First-principles data

- Hf2Si3C3Sn2 (#160): MACE-MPA-0 (machine-learned potential) formation energy from the elements 0.23 eV per atom
- MgZn (Pm-3m), at 2.5 GPa: PBEsol average volume per atom 16.6 Å^3/atom
- PbSi5N8 (#166): PBE effective mass of electrons 0.29 m0
- full-Heusler TaFe2Al: PET-OMat-S (machine-learned potential) B0 221 GPa